Computed values

Task: estimate the r2SCAN+rVV10 shifted to the HSE06 gap result for the sodium thallium lead chloride Na3Tl3PbCl8 (space group R-3m).
Answer: refractive index at long wavelengths 1.89, electronic permittivity 3.56, refractive index at 589 nm 1.94, birefringence at long wavelengths 0.033, birefringence at 589 nm 0.036 and Abbe number 24